GaAl7N8 (Cm), Bi on Al's site, an ordered alloy, on the 4b site with 4 N neighbours at a mean 1.89 Å | HSE06 | closest bismuth–nitrogen distance, charge state -1: 2.24 Å | Δr(Bi) from the lattice site, q = -1: 0.29 Å | closest bismuth–nitrogen distance, charge state -2: 2.28 Å | Δr(Bi) from the lattice site, q = -2: 0.39 Å
ordered Sc0.125Al0.875N (Cm), Bi at the Al position, alloy with ordered site occupancy, 2a crystallographic site with 4 adjacent nitrogen atoms, 1.91 Å away on average | DD-RSH-CAM | closest bismuth–nitrogen distance, charge state +2: 2.05 Å | Δr(Bi) from the lattice site, q = +2: 0.03 Å | closest bismuth–nitrogen distance, charge state +1: 2.13 Å | Δr(Bi) from the lattice site, q = +1: 0.06 Å | closest bismuth–nitrogen distance, charge state 0: 2.19 Å | Δr(Bi) from the lattice site, q = 0: 0.04 Å